DFT results

DD-r2SCAN predicts that a substitutional Ba impurity at the Hf site complexed with a substitutional F impurity at the O site in monoclinic HfO2 (on the O site with 3 Hf neighbours at a mean 2.08 Å, net spin 1 μB at charge +2 and 0 μB at charge +1) (remark: the host also self-traps holes; such values missed their lab check) has a vertical photoionization energy for hole emission from charge state +2 of 2.55 eV.